Simulation summary

PBEsol+DMFT predicts that CrNi₆Si (chromium nickel silicide) (space group P4/mmm, tetragonal) has a calculated band gap of 0.00 eV.